When a film with its surfaces parallel to the (001) planes of germanium dioxide (around 11 Å in thickness) is calculated with PBE0@PBE, the electron affinity is 5.30 eV.
We ran PBE0@PBE on a 2D sheet of Mo2 S3 Se1 (C2/m) (2 layers thick) and found that its electron affinity is 3.79 eV.